First-principles data

optB86b-vdW on r2SCAN geometries run on C1 Nb1 (No. 225), indium diffusion by exchange with a vacancy, on Nb's site, paired with a vacancy of Nb (remark: the same calculation in r2SCAN missed its lab check; an upper bound) finished: activation energy of diffusion at a fixed vacancy concentration = 3.92 eV